Simulation summary

We ran HSE06+D3 on a 2D sheet of CdPSe$_2$S [#12] (1 monolayer) and found that its electron effective mass m* is 0.22 m_0.